Calculated properties

A surface Mo atom (bonded to 10 Mo, and to C of the adsorbate; level with the adsorbate-free surface's top heavy atom; one of 2 alike) beside the adsorbed product of the step Co(C5H5)(CO)* → Co(C5H5)* + CO* (earlier: CoCp(CO)2 dissociates at its bond to CO) on bare (110)-oriented molybdenum surface (θ = 0.89 nm⁻²) was studied in r²SCAN ΔSCF on r²SCAN+rVV10 geometries (remark: its lab check passed, but had no case like this; the product may have lower forms), where its EB(Mo 3d5/2) (EF = 0, calibrated to one experimental line) equals 227.73 eV, its Mo 3d5/2 core-level shift with respect to the substrate line equals -0.17 eV, its Mo 3d5/2 core-level shift excluding final-state screening, relative to the same line of the substrate equals -0.16 eV and its final-state contribution to the Mo 3d5/2 core-level shift relative to the substrate peak equals -0.01 eV.